LDA gives In2GaPSb2 [P-4m2] (remark: doubtful: it includes the strain energy of another functional's geometry) a formation enthalpy of -0.11 eV per atom.
SCAN0 predicts that Ga2AlSb3 [I-4m2] (+2.4% uniaxial strain along [100]) has a theoretical direct gap E_g,dir of 1.354 eV.